Relaxed structures from a DFT study of these cases:
- a 2-atom Nb cluster on bare ZrN(100)
- a single Nb adatom on bare ZrN(100)
- a 3-atom Nb cluster on bare ZrN(100)
- a 4-atom Nb cluster on bare ZrN(100)
- a 5-atom Nb cluster on bare ZrN(100)
- a 6-atom Nb cluster on bare ZrN(100)

They can include metastable forms and reference structures, such as a clean host or a free molecule. Learned potentials proposed many of the starting structures, and made any amorphous part.

A slab (N52Nb6Zr52, net moment 0.9 μB), relaxed in RPBE with the first 52 atoms held:
110
Lattice="11.6696 0 0 0 11.6696 0 0 0 25.4" pbc="T T F"
N 0 0 2
Zr 2.244 0.449 2
N 4.488 0.898 2
Zr 6.732 1.346 2
N 8.977 1.795 2
Zr 11.221 2.244 2
N 1.795 2.693 2
Zr 4.04 3.142 2
N 6.284 3.591 2
Zr 8.528 4.04 2
N 10.772 4.488 2
Zr 1.346 4.937 2
N 3.591 5.386 2
Zr 5.835 5.835 2
N 8.079 6.284 2
Zr 10.323 6.732 2
N 0.898 7.181 2
Zr 3.142 7.63 2
N 5.386 8.079 2
Zr 7.63 8.528 2
N 9.874 8.977 2
Zr 0.449 9.425 2
N 2.693 9.874 2
Zr 4.937 10.323 2
N 7.181 10.772 2
Zr 9.425 11.221 2
Zr 0 0 4.289
N 2.244 0.449 4.289
Zr 4.488 0.898 4.289
N 6.732 1.346 4.289
Zr 8.977 1.795 4.289
N 11.221 2.244 4.289
Zr 1.795 2.693 4.289
N 4.04 3.142 4.289
Zr 6.284 3.591 4.289
N 8.528 4.04 4.289
Zr 10.772 4.488 4.289
N 1.346 4.937 4.289
Zr 3.591 5.386 4.289
N 5.835 5.835 4.289
Zr 8.079 6.284 4.289
N 10.323 6.732 4.289
Zr 0.898 7.181 4.289
N 3.142 7.63 4.289
Zr 5.386 8.079 4.289
N 7.63 8.528 4.289
Zr 9.874 8.977 4.289
N 0.449 9.425 4.289
Zr 2.693 9.874 4.289
N 4.937 10.323 4.289
Zr 7.181 10.772 4.289
N 9.425 11.221 4.289
N 4.493 0.897 6.619
Zr 6.727 1.343 6.579
N 8.977 1.793 6.628
Zr 11.233 2.23 6.589
N 1.792 2.701 6.635
Zr 8.506 4.04 6.594
N 10.765 4.489 6.633
Zr 1.358 4.946 6.602
Zr 5.814 5.836 6.605
N 8.079 6.281 6.635
Zr 10.334 6.748 6.59
Zr 7.632 8.524 6.606
N 2.698 9.874 6.623
Zr 9.439 11.213 6.607
N 0.003 0 6.663
Zr 2.245 0.456 6.658
Zr 4.028 3.146 6.712
N 6.274 3.59 6.675
N 3.585 5.383 6.687
N 0.897 7.186 6.663
Zr 3.144 7.619 6.694
N 5.389 8.075 6.667
N 9.881 8.979 6.675
Zr 0.462 9.436 6.689
Zr 4.938 10.312 6.67
N 7.191 10.77 6.666
Zr 8.962 1.807 8.812
Zr 10.723 4.485 8.806
Zr 8.096 6.268 8.818
N 2.26 0.462 8.86
Zr 4.621 0.915 8.924
N 6.806 1.345 8.883
Zr 1.708 2.757 8.943
N 4.018 3.13 8.941
Zr 6.32 3.593 8.916
N 1.26 4.936 8.892
N 5.873 5.822 8.93
N 10.296 6.697 8.945
N 3.147 7.628 8.897
Zr 9.863 8.955 8.922
N 0.46 9.449 8.904
N 4.965 10.312 8.888
Zr 7.246 10.767 8.904
Zr 11.586 0.054 8.964
N 11.18 2.274 8.951
N 8.513 4.035 9
Zr 3.577 5.387 9.021
Zr 0.837 7.128 8.975
Zr 5.467 8.034 8.978
N 7.666 8.494 8.976
Zr 2.702 9.879 8.973
N 9.414 11.243 8.983
Nb 2.473 0.572 10.931
Nb 3.858 2.834 10.967
Nb 3.132 7.679 11.009
Nb 0.565 9.421 11.021
Nb 4.829 10.348 11.02
Nb 2.701 9.855 12.186

A slab (N52Nb6Zr52), relaxed in PBEsol with the first 52 atoms held:
110
Lattice="11.6696 0 0 0 11.6696 0 0 0 25.4" pbc="T T F"
N 0 0 2
Zr 2.244 0.449 2
N 4.488 0.898 2
Zr 6.732 1.346 2
N 8.977 1.795 2
Zr 11.221 2.244 2
N 1.795 2.693 2
Zr 4.04 3.142 2
N 6.284 3.591 2
Zr 8.528 4.04 2
N 10.772 4.488 2
Zr 1.346 4.937 2
N 3.591 5.386 2
Zr 5.835 5.835 2
N 8.079 6.284 2
Zr 10.323 6.732 2
N 0.898 7.181 2
Zr 3.142 7.63 2
N 5.386 8.079 2
Zr 7.63 8.528 2
N 9.874 8.977 2
Zr 0.449 9.425 2
N 2.693 9.874 2
Zr 4.937 10.323 2
N 7.181 10.772 2
Zr 9.425 11.221 2
Zr 0 0 4.289
N 2.244 0.449 4.289
Zr 4.488 0.898 4.289
N 6.732 1.346 4.289
Zr 8.977 1.795 4.289
N 11.221 2.244 4.289
Zr 1.795 2.693 4.289
N 4.04 3.142 4.289
Zr 6.284 3.591 4.289
N 8.528 4.04 4.289
Zr 10.772 4.488 4.289
N 1.346 4.937 4.289
Zr 3.591 5.386 4.289
N 5.835 5.835 4.289
Zr 8.079 6.284 4.289
N 10.323 6.732 4.289
Zr 0.898 7.181 4.289
N 3.142 7.63 4.289
Zr 5.386 8.079 4.289
N 7.63 8.528 4.289
Zr 9.874 8.977 4.289
N 0.449 9.425 4.289
Zr 2.693 9.874 4.289
N 4.937 10.323 4.289
Zr 7.181 10.772 4.289
N 9.425 11.221 4.289
Zr 6.728 1.343 6.526
Zr 11.233 2.23 6.535
Zr 8.506 4.038 6.536
Zr 1.359 4.946 6.546
Zr 5.815 5.834 6.549
Zr 10.334 6.748 6.536
Zr 7.631 8.524 6.548
Zr 9.441 11.214 6.549
N 0.001 0.002 6.601
Zr 2.245 0.457 6.587
N 4.494 0.896 6.552
N 8.978 1.794 6.573
N 1.789 2.703 6.572
Zr 4.028 3.144 6.636
N 6.277 3.59 6.61
N 10.763 4.49 6.578
N 3.585 5.382 6.624
N 8.082 6.28 6.579
N 0.895 7.183 6.596
Zr 3.143 7.619 6.621
N 5.39 8.073 6.602
N 9.878 8.979 6.609
Zr 0.463 9.437 6.619
N 2.699 9.875 6.551
Zr 4.938 10.312 6.601
N 7.195 10.769 6.601
Zr 8.961 1.803 8.716
Zr 10.728 4.485 8.712
Zr 8.094 6.269 8.721
Zr 11.583 0.055 8.841
N 2.264 0.463 8.76
Zr 4.631 0.914 8.799
N 6.81 1.346 8.794
N 11.18 2.271 8.841
Zr 1.704 2.759 8.823
N 4.015 3.124 8.838
Zr 6.321 3.594 8.799
N 1.255 4.934 8.798
N 5.874 5.822 8.833
N 10.294 6.694 8.835
Zr 0.837 7.122 8.849
N 3.149 7.63 8.797
Zr 9.863 8.955 8.805
N 0.463 9.45 8.805
Zr 2.702 9.882 8.835
N 4.962 10.312 8.786
Zr 7.247 10.767 8.789
N 8.513 4.035 8.873
Zr 3.579 5.387 8.885
Zr 5.471 8.031 8.853
N 7.668 8.493 8.862
N 9.414 11.242 8.868
Nb 2.506 0.573 10.775
Nb 3.842 2.811 10.812
Nb 3.117 7.705 10.851
Nb 0.581 9.404 10.857
Nb 4.814 10.349 10.856
Nb 2.7 9.865 11.97
